Simulation summary

crystal	symmetry	system	method	remark	result
trigonal Si5C	P-3m1	Ge dopant on a C site (GeC), substitution level 1/6	revTPSS	-	density of states within about 0.4 eV of the Fermi level 0.095 states/eV per atom
cubic AlPtNb6	Pm-3	neutral Pt on the Nb site (PtNb), 32-atom supercell	hybrid DFT (HSE06)	-	density of states within about 0.4 eV of the Fermi level 0.844 states/eV per atom
CuS2	R-3m	neutral S-on-Cu antisite, 24-atom cell	DFT (LDA)	-	density of states within about 0.4 eV of the Fermi level 0.362 states/eV per atom
(100) tetragonal SnPd2La2 surface	P4/mbm	3.9 Å thin film	DFT (PBEsol)	doubtful	density of states within about 0.2 eV of the Fermi level 1.033 states/eV per atom
hexagonal PbYbLi	P-6m2	-	hybrid DFT (HSE06)	-	computed band gap 0.00 eV
Sr3Zn3Al	P-1	neutral Sr vacancy (15-fold site), 28-atom cell	hybrid DFT (HSE06)	-	density of states within about 0.4 eV of the Fermi level 0.550 states/eV per atom
La2Rh2Au	P4/mbm	-	DFT (r2SCAN)	-	lattice constant a 7.509 Å; lattice constant c 3.947 Å
(010) monoclinic Al5NAs4 surface	Cm	3.8 Å thin film	hybrid DFT (HSE06)	-	mean distance to the nearest neighbour 2.158 Å; distance between the film's outermost nuclei 3.093 Å; shortest distance between two atoms 1.800 Å
monoclinic SrWO4 (strontium tungstate)	P2/c	(010) surface, 5.8 Å thin film	DFT (PBEsol)	-	mean distance to the nearest neighbour 1.884 Å; distance between the film's outermost nuclei 4.750 Å; shortest distance between two atoms 1.767 Å
tetragonal WSiO4	I-4m2	-	WC	doubtful: it includes the strain energy of another functional's geometry	energy of mixing from WO2 and SiO2 in the I41/amd structure 225.2 meV/atom
tetragonal CuRh2Nb	P4/mmm	Pd dopant on a Cu site (PdCu), substitution level 1/8	DFT (PBEsol)	-	substitution energy -0.46 eV
(001) orthorhombic Cd2MgS3 surface	Immm	11.3 Å thin film	BEEF-vdW	doubtful: it includes the strain energy of another functional's geometry	surface energy 0.63 J/m2
cubic TlAgCs2F6	Fm-3m	In dopant on a Tl site (InTl), substitution level 1/4	RS-DDH	-	computed gap between filled and empty levels 3.266 eV
CaNbSi2O7	C2	neutral O vacancy (site 2 of 4), 33-atom cell	DFT (r2SCAN)	-	mean outward shift of the defect site's first shell of neighbours -0.295 Å; largest shift of a host atom 0.319 Å
tetragonal Al7Cu	P4/mmm	Co dopant on a Cu site (CoCu), substitution level 1/4	DFT (r2SCAN)	-	density of states within about 0.4 eV of the Fermi level 0.357 states/eV per atom
Mg2CdZn2Se5	Imm2	(100) surface, 4.1 Å film	N12	-	ionization energy 5.80 eV